Compound & Symmetry & System & Method & Remark & ΔHf [eV/atom] \\
\hline
orthorhombic ZrTiGe2 & Pmma, no. 51 & - & PBE & doubtful: it includes the strain energy of another functional's geometry & -0.51 \\
IrPtNi2GeSi3 & Pm & 2 + 2 superlattice & PET-OMat-S (machine-learned potential) & - & -0.53 \\
monoclinic SrPbBiTaO6 & Cm, no. 8 & 1:1 superlattice & PBEsol & - & -2.09 \\
anti-Ruddlesden–Popper Ca4As2O & I4/mmm, no. 139 & - & PBEsol & - & -1.76 \\
WMoS4 & P-6m2 & - & PBE & doubtful: it includes the strain energy of another functional's geometry & -0.85 \\
hexagonal NbMoSe2S2 & P-6m2, no. 187 & 2:2 superlattice & PBE+D2 & doubtful: it includes the strain energy of another functional's geometry & -0.87 \\
HfZrTi2Si4 & Pm & 1 + 1 superlattice & PBE & doubtful: it includes the strain energy of another functional's geometry & -0.81 \\
Ge2P2Te & - & atomically thin sheet & r²SCAN+D3(BJ) & doubtful: it includes the strain energy of another functional's geometry & 0.18 \\
orthorhombic FeCoNi2B4 & Pmm2, no. 25 & 2:2 superlattice & LDA & - & -0.42 \\
In2AlAs3 & P3m1 & - & PBEsol & - & -0.26 \\
orthorhombic Ru2RhNiAl4 & Pmm2, no. 25 & - & r²SCAN & - & -0.88 \\
Ga2ScAlAs4 & Pm & 1 + 1 superlattice & PBE & - & -0.46 \\